DFT-PBEsol predicts that H migration by the interstitial mechanism in Si2N2O in Cmc21 (path: the lowest for long-range travel along one line, charge +1) (remark: not checked against measurements) has a migration energy of 1.37 eV.
optB86b-vdW on r2SCAN geometries gives migration of the manganese interstitial in CoSi2 in Fm-3m, #225 (remark: not checked against measurements) an activation energy for migration in three dimensions of 2.86 eV and a solution energy at the highest saddle point, relative to bulk Mn of 2.29 eV.
DFT-r2SCAN predicts that a copper vacancy on the (111) face of fcc copper (in a larger cell of 150 sites, ideal cut) (remark: this method missed its lab check on pure metals' adatoms) has a migration energy of 0.74 eV.
DFT-r2SCAN gives migration of the boron interstitial in periclase (MgO) (path: the lowest for long-range travel, charge +3) (remark: not checked against measurements) a migration energy of 2.62 eV, a migration volume ΔVm = ∂Em/∂P of 5.9 Å3, a dE_m/dε for in-plane biaxial strain, (001) plane (ε > 0 in tension, min. over orientations) of -297 meV/%, a highest slope of migration energy vs. tensile biaxial strain in the (001) plane among hop orientations of 21 meV/%, a min. dE_m/dε over orientations (uniaxial stress ∥ [110], tensile ε > 0) of -224 meV/% and a maximum strain derivative of the migration barrier over orientations, uniaxial stress along [110] (tensile strain positive) of 13 meV/%.
DFT-r2SCAN predicts that the Rh vacancy on Al-terminated CsCl-type RhAl(210) (ideal cut, lowest-energy termination) (remark: this method missed its lab check on pure metals' adatoms) has a barrier height for migration along the [001] direction of 2.05 eV and an activation energy Q for [001] diffusion, formation plus migration, at exact stoichiometry and 300 °C of 2.98 eV.
RPBE gives diffusion of the interstitial Al in bulk rock-salt TiN (remark: not checked against measurements) an Em of 1.75 eV.
RPBE gives the Al vacancy on Ca-terminated C15 Al2Ca(311) (ideal cut, lowest-energy termination) (remark: the same calculation in r2SCAN missed its lab check on pure metals' adatoms; this ideal face wouldn't be stable in equilibrium) a barrier height for migration along the [0-11] direction of 0.94 eV and an activation energy Q for [0-11] diffusion, formation plus migration, at exact stoichiometry and 300 °C of 1.15 eV.
RPBE gives diffusion of the Co vacancy along the coincidence interface of Si-terminated CoSi2(111) with bcc Ta(110) (matched at 5:8 surface cells, rotated by 24.7°, Ta strained by 0.5% and -1.5%) (remark: the same calculation in r2SCAN missed its lab check; an idealized interface) a migration activation energy Ea,m parallel to [-101] of 2.54 eV, a migration activation energy Ea,m parallel to [1-21] of 2.54 eV, an excess migration barrier over bulk for the easiest direction of 0.22 eV and a migration barrier in the easiest direction minus the bulk's, plus the segregation energy of -0.81 eV.
RPBE on r2SCAN geometries predicts that aluminum diffusion via vacancies in WSi2 in I4/mmm, #139 (on Si's site, paired with a vacancy of Si) (remark: not checked against measurements; activation energies built on it missed their lab check) has a migration barrier within the (001) plane of 0.59 eV, an upper bound on the migration barrier for three-dimensional diffusion of 1.74 eV and a highest saddle-point energy for solute jumps, relative to the most stable solute–vacancy pair of 0.53 eV.
DFT-r2SCAN gives Cu migration by the vacancy mechanism in VN in P-6m2 (on N's site, paired with a vacancy of N) (remark: not checked against measurements; an upper bound; activation energies built on it missed their lab check) a migration barrier within the (001) plane of 2.94 eV, an upper bound on the migration barrier for three-dimensional diffusion of 4.28 eV and a highest saddle-point energy for solute jumps, relative to the most stable solute–vacancy pair of 0.10 eV.
DFT-PBEsol gives a gold vacancy in AuAl in P21/m, #11 (cell with β = 92°) (remark: the same calculation in r2SCAN missed its lab check on diffusion in compounds; a lower path may exist; the path runs obliquely to this direction) a migration barrier across (100) of 1.32 eV, an activation energy of diffusion, formation plus migration, across (100), stoichiometric crystal at 300 °C of 2.23 eV, a migration barrier across (001) of 1.32 eV and an activation energy of diffusion, formation plus migration, across (001), stoichiometric crystal at 300 °C of 2.23 eV.
RPBE on r2SCAN geometries gives gold diffusion via vacancies in Ti2N in P42/mnm, #136 (on Ti's site, paired with a vacancy of Ti) (remark: not checked against measurements; activation energies built on it missed their lab check) an energy barrier for migration parallel to [001] of 2.19 eV, an upper bound on the migration barrier for three-dimensional diffusion of 2.52 eV and a highest saddle-point energy for solute jumps, relative to the most stable solute–vacancy pair of 0.82 eV.
optB86b-vdW on r2SCAN geometries gives silver diffusion via vacancies in RuAl in Pm-3m, #221 (on Ru's site, paired with a vacancy of Ru) (remark: not checked against measurements; an upper bound; activation energies built on it missed their lab check) an activation energy for migration in three dimensions of 2.31 eV and a highest saddle-point energy for solute jumps, relative to the most stable solute–vacancy pair of 1.64 eV.
RPBE gives the Al adatom on the Al-terminated (110) surface of C2/m CuAl (ideal cut, lowest-energy termination, cell with β = 125°) (remark: the same calculation in r2SCAN missed its lab check on pure metals' adatoms; this ideal face wouldn't be stable in equilibrium; the path runs obliquely to this direction) a barrier height for migration along the [1-10] direction of 0.47 eV and a migration barrier across [1-10] of 0.47 eV.
RPBE predicts that the Si adatom on the Si termination of C40-NbSi2(10-11) (top atoms shifted to the lowest form found in the cut's own cell) (remark: the same calculation in r2SCAN missed its lab check on pure metals' adatoms; this form of the face wouldn't be stable in equilibrium) has a barrier height for migration along the [010] direction of 0.46 eV.
RPBE gives diffusion of the Ir self-interstitial in bulk CsCl-type IrAl (remark: not checked against measurements) an Em of 0.57 eV.